First-principles data

We ran DFT (r2SCAN) on intermetallic Nd12ScMg45 (R3m, No. 160) and found that its bulk modulus is 41 GPa.
When Ge4Ni17Si3Ti6 (I4/mmm, No. 139) is calculated with DFT (r2SCAN), the bulk modulus is 199 GPa.
When Ba5Sb2O2 (Amm2) is calculated with DFT (r2SCAN), the bulk modulus is 33 GPa.
When bismuth indium sulfide (BiIn3S6) (C2/m, No. 12) is calculated with r²SCAN+rVV10, the bulk modulus is 35 GPa.
When calcium lutetium zirconium sulfide (CaLu2ZrS6) (C2/c, No. 15) is calculated with r²SCAN+rVV10, the bulk modulus is 47 GPa.
We ran DFT (r2SCAN) on tantalum silicide (TaSi) (Immm, No. 71) and found that its bulk modulus is 191 GPa.
We ran r²SCAN+D4 on bismuth gold telluride (Bi4AuTe3) (R-3m, No. 166) and found that its bulk modulus is 33 GPa.
When promethium cadmium fluoride (PmCdF5) (P-1, No. 2) is calculated with r²SCAN+rVV10, the bulk modulus is 120 GPa.
We ran r²SCAN+U on sodium tantalum oxide (Na2Ta4O11) (R-3c, No. 167) (without spin polarization) and found that its bulk modulus is 166 GPa.
When GeO3Pd (Pnma, No. 62) is calculated with DFT (r2SCAN), the bulk modulus is 138 GPa.
When UB6O12 (P-1) is calculated with DFT (r2SCAN), the bulk modulus is 37 GPa.
We ran r²SCAN+rVV10 on Ag3AlS6Sb2 (R-3, No. 148) and found that its bulk modulus is 43 GPa.
When As2O13Zr4 (C2, No. 5) is calculated with DFT (r2SCAN), the bulk modulus is 68 GPa.
We ran DFT (r2SCAN) on triclinic MoO4Zn and found that its bulk modulus is 73 GPa.
When platinum palladium silicide (Pt2PdSi) (Cmcm, No. 63) is calculated with DFT (r2SCAN), the bulk modulus is 212 GPa.
When Al2Ba6Ga10O25 (C2, No. 5) is calculated with DFT (r2SCAN), the bulk modulus is 76 GPa.
When silver arsenide (Ag14As) (C2/m, No. 12) is calculated with DFT (r2SCAN), the bulk modulus is 100 GPa.
When GaGe4RbSe10 (I-4, No. 82) is calculated with r²SCAN+rVV10, the bulk modulus is 14 GPa.
We ran DFT (r2SCAN) on zirconium aluminum carbide (ZrAl8C7) (R-3m, No. 166) and found that its bulk modulus is 179 GPa.
We ran DFT (r2SCAN) on lithium scandium telluride (LiScTe2) (Fd-3m, No. 227) and found that its bulk modulus is 39 GPa.
We ran DFT (PBEsol) on Zr2Al5Ge (Cmmm) and found that its bulk modulus is 112 GPa.
When LaIn2 (Imma) is calculated with DFT (r2SCAN), the bulk modulus is 57 GPa.
When intermetallic La3NiBi (Pnma, No. 62) is calculated with DFT (r2SCAN), the bulk modulus is 41 GPa.
We ran DFT (r2SCAN) on FNa3Se (Pm-3m, No. 221) and found that its bulk modulus is 38 GPa.
We ran r²SCAN+rVV10 on ordered Mg0.8Zn0.2S (P2/m, No. 10) and found that its bulk modulus is 76 GPa.
When cesium tungsten oxide (Cs16W7O29) (P1, No. 1) is calculated with DFT (r2SCAN), the bulk modulus is 18 GPa.
When V3AlC2 (P63/mmc) is calculated with DFT (r2SCAN), the bulk modulus is 211 GPa.
We ran r²SCAN+rVV10 on α-CdO4S and found that its bulk modulus is 80 GPa.
When MnTi7O16 (P2/m) is calculated with DFT (r2SCAN), the bulk modulus is 235 GPa.
When GeMnO3 ilmenite is calculated with r²SCAN+U, the bulk modulus is 184 GPa.
When Y3Ge2Si (Cmcm) is calculated with DFT (r2SCAN), the bulk modulus is 88 GPa.
We ran DFT (r2SCAN) on Al3CuN5P (P21, No. 4) and found that its bulk modulus is 215 GPa.